According to PBEsol, ScSbSeTe2 [Cm] has a formation energy of -0.72 eV/atom.
According to PBE, lanthanum yttrium aluminum oxide (La2YAlO6) [R-3] has a hole mass (harmonic mean over directions) of 1.458 m_e.
According to LDA, CaCdSi2O6 [C2/c] has a transverse speed of sound in a polycrystal of 3.279 km/s and an elastic Debye temperature of 480.4 K.
At the HSE06@PBE level, lithium beryllium arsenide (LiBeAs) [P6_3/mmc] shows a calculated band gap of 2.04 eV.